First-principles data

tetragonal Ga1 Hg1 K1 Se4 Zn1 (I-4) / HSE06 hybrid DFT / formation energy: -0.68 eV/atom
AgRhS2 (R-3m) / optB88-vdW / formation energy: -0.57 eV/atom
AgCu (R-3m) / WC (remark: doubtful: it includes the strain energy of another functional's geometry) / formation energy: 0.15 eV/atom
orthorhombic Ti1 V3 (Cmcm) / HSE06 hybrid DFT (remark: doubtful: it includes the strain energy of another functional's geometry) / formation energy: 0.07 eV/atom
monoclinic Hg1 Pb3 Sn2 Te6 (C2/m) / PET-OMAD-S (machine-learned potential) / formation energy: -0.29 eV/atom
tetragonal Cd1 Ge1 In2 N4 (I-42m) / PET-OMat-S (machine-learned potential) / formation energy: 0.01 eV/atom
orthorhombic Au2 S2 Se1 Sn1 (Cmc21) / WC (remark: doubtful: it includes the strain energy of another functional's geometry) / formation energy: -0.12 eV/atom
hexagonal boron monoselenide (P63mc) / RPA@r2SCAN / formation energy: 0.68 eV/atom
tetragonal Br2 Cl2 Rb2 Zn1 (I4/mmm) / SCAN+rVV10 / formation energy: -1.82 eV/atom
tetragonal ordered K3Au2Br0.5Cl0.5 (I4/mmm) / PBEsol+D3 / formation energy: -0.71 eV/atom
tetragonal As1 Ge1 Te2 Ti2 (P-4m2) / r2SCAN+D3(BJ) / formation energy: -0.70 eV/atom
tetragonal iron disilicide (I4/mcm) / r2SCAN+rVV10 (remark: not the ground state) / formation energy: -0.12 eV/atom; vs experiment: FeSi2 (β-lebeauite, Cmce): formation enthalpy = -19.4 kcal/mol (298 K)
monoclinic Al1 Au1 S1 Se1 (P2) / SevenNet-0 (machine-learned potential) / formation energy: -0.60 eV/atom
orthorhombic Pt1 Ru1 Y2 Zn1 (Imm2) / DFT (PBEsol) / formation energy: -0.70 eV/atom
orthorhombic Mo1 N2 Ti1 (Amm2) / r2SCAN meta-GGA / formation energy: -1.22 eV/atom
monoclinic Hg5 Ir2 (C2/m) / DFT-LDA (remark: doubtful: it includes the strain energy of another functional's geometry) / formation energy: 0.28 eV/atom